compound & symmetry & theory & result \\
\hline
YNi2Te3 & P2_1/m & r2SCAN meta-GGA & V_zz(Y) -4.39 ×10²¹ V/m²; (V_xx − V_yy)/V_zz at the Y site 0.68 \\
Sr5Ag2F12 & C2/m & r2SCAN meta-GGA & average volume of silver atoms by Bader partitioning 18.4 Å3; average volume of strontium atoms by Bader partitioning 17.2 Å3; average volume of fluorine atoms by Bader partitioning 16.1 Å3 \\